Calculated properties

Compound; Case; Method; Remark; Result
AlN; Si(Al)–V(Al) center, net spin moment: 2 μB for charge +2, 3 μB for charge +1, metastable defect configuration for charge +2; HISS; "may be a broken-symmetry spin state; the spin is unsure; the pair isn't bound at some charges; such values missed their lab check"; "Franck–Condon energy EFC in final charge state +2, from the ground-state geometry of initial charge state +1 0.94 eV; mean number of phonons emitted (Huang–Rhys factor) on relaxing in charge state +2 from the charge +1 geometry 14; effective phonon energy at charge +2, +2/+1 configuration coordinate 61 meV; Franck–Condon energy EFC in final charge state +1, from the ground-state geometry of initial charge state +2 0.88 eV; mean number of phonons emitted (Huang–Rhys factor) on relaxing in charge state +1 from the charge +2 geometry 13; effective phonon energy at charge +1, +2/+1 configuration coordinate 63 meV"
a single Al adatom at a B step (with a triangular microfacet), with Mn in every second site of its edge, of Al(111); -; transition-state theory on r2SCAN+rVV10 with PBEsol's prefactor; "this method missed its lab check on barriers; the added element's arrangement is assumed; only a scale, as the barrier is under 3 kT"; "interlayer mass-transport rate per path, exchange mechanism, downward, at 100 °C 5.2e+10 s⁻¹; interlayer mass-transport rate per path, exchange mechanism, downward, at 250 °C 1.2e+11 s⁻¹; interlayer mass-transport rate per path, exchange mechanism, downward, at 400 °C 1.9e+11 s⁻¹"
clean Si(100)-p(2×2) buckled-dimer surface after addition of 5.1 H atoms per nm²; recoil ejection of H from the surface, outermost H atom with 1 H-Si bond to the surface, recoil along the outward surface normal, 1.18 nm² cell, 0 K; HSE06 on r2SCAN geometries; the same calculation in r2SCAN missed its lab check on differences between elements' cohesive energies; energy to remove a neutral H atom to infinity without relaxation 3.49 eV
amorphous In-Zn oxide (In:Zn = 1:3); Zn atom (bonded to 4 O at 1.93 to 1.98 Å), defect-free, quenched sample 6; r²SCAN; "such values missed their lab check; a learned potential made the glass"; "⁶⁷Zn quadrupolar coupling constant C_Q 15.2 MHz; EFG asymmetry parameter η 0.75"
Ga-Zn-O in the amorphous phase (Ga:Zn at. ratio 5:1); "Ga atom (bonded to 4 O; 2.97 Å from the defect) at an O vacancy with one H 4.0 Å away (charge +1; as H on metal; the missing O was bonded to 3 Ga; the metals nearest to the vacant site are Ga at 1.7 Å, Ga at 2.1 Å, Ga at 2.4 Å, Ga at 3.0 Å and Ga at 3.4 Å)"; r²SCAN; "not checked against measurements; a learned potential made the glass; includes a lasting rearrangement of the glass; without the cell's charged background, about 0.2 eV higher per unit of positive charge; with the core hole its sign may differ"; "Ga 1s BE shift (initial state only) vs. mean Ga BE of the defect-free film 0.25 eV; Ga 1s BE shift (initial state only, same atom, defective minus pristine) 0.43 eV"
GaSb; Ca(Ga) center; DD-RSH-CAM; -; "shortest Ca–Sb bond length, q = -1 2.93 Å; distance of the Ca atom from the lattice site, charge -1 2.25 Å"
interstitial Mo atom in normal-density a-SiO2 generated by bond switching; charge state +1, averaged over the lowest-energy site in each cell; r²SCAN; the glass is a bond-switching model; "QTAIM charge of Mo 0.90 e; total magnetisation 5 μB"
rock-salt phase of Al0.67Sc0.33N containing 4.17 at.% Hf (cation basis) and 4.17 at.% C (anion basis); σ = 0, single SQS configuration, Al30Sc16Hf2C2N46; DFT-LDA; not checked against measurements; unit-cell parameter a 4.210 Å